Calculated properties

With HISS, we obtain for Au substituting for Si near the interface of HfO2/SiO2 on Si0.75Ge0.25(001) pseudomorphically strained to Si (3.0 Å into the Si0.75Ge0.25 from interface 1, the upper (001) face of Si0.75Ge0.25 against SiO2) (remark: one site in one model; shallow levels aren't counted) a thermodynamically stable charge state for E_F at the Si0.75Ge0.25 valence band maximum of 0.00 e and a stable charge state at the CBM of Si0.75Ge0.25 of -1 e.